Simulation summary

Task: estimate the optB88-vdW result for Sr₂GeI₆ in #166.
Answer: elastic modulus C13 13.02 GPa, elastic modulus C33 26.23 GPa, elastic modulus C44 9.20 GPa and VRH Poisson's ratio 0.306

Q: What does r2SCAN give for Sc2Mn3Ir in R-3m (remark: doubtful: it relaxed to a cell whose proportions differ from the given one's by over 8%)?
A: The elastic modulus C13 is 43.06 GPa, the elastic modulus C33 is 163.7 GPa, the elastic modulus C44 is 62.10 GPa, the maximum local spin moment is 3.304 Bohr magnetons, the VRH Poisson's ratio is 0.233 and the isotropic aggregate V_P is 4.529 km s⁻¹.

Task: estimate the r2SCAN result for Al₂RuTi in #123.
Answer: elastic modulus C13 110.2 GPa, elastic modulus C33 197.7 GPa, elastic modulus C44 111.5 GPa, VRH Poisson's ratio 0.250, isotropic aggregate V_P 6.939 km s⁻¹ and isotropic aggregate V_S 4.006 km s⁻¹

Task: estimate the PBEsol result for CuAgTiHf in #99.
Answer: elastic modulus C13 112.2 GPa, elastic modulus C33 189.7 GPa, elastic modulus C44 85.82 GPa, Drude plasma energy ħω_p averaged over directions 4.334 eV, ω_p (basal plane) 4.547 eV and c-axis Drude plasma frequency 3.871 eV